First-principles data

Q: What does CCSD(T)//ωB97X-D3(BJ) give for the ligand-exchange pathway from HfF4 + SiCl4 to HfClF3 + SiCl3F in the gas phase (remark: not checked against measurements; part of the path wasn't followed, so the barrier may be higher; its basis overbinds saddles with such heavy atoms, so the barrier is probably too low)?
A: The enthalpy barrier at 298 K for the singlet channel relative to the free reactants is 43.3 kJ/mol.

Task: estimate the RPBE//r2SCAN+rVV10 result for Mo(211) slab, initially bare, with S surface coverage of 8.3 atoms per square nanometre (0.97 nm^2 surface supercell) (remark: a rebuilt layer, which a real surface needn't reach; r2SCAN+rVV10 missed its lab check on level shifts; r2SCAN+rVV10's magnetism here may be an artefact).
Answer: electronic work function 4.78 eV and work-function difference, modified minus unmodified surface 0.85 eV